We ran DFT-HSE06 on Ge_Al-V_N in wurtzite aluminum nitride (charge -1, spin 1/2, about Cs symmetry, nucleus: Al with 4 N at 1.89 to 1.90 Å, 3.27 Å from the atom with the most spin, mean of 2 alike) (remark: this charge is never the stable one; the isotropic part lacks core polarization) and found that its isotropic ²⁷Al hyperfine coupling a is 17.5 MHz and its axial ²⁷Al hyperfine coupling b (A∥ = a + 2b) is 1.17 MHz.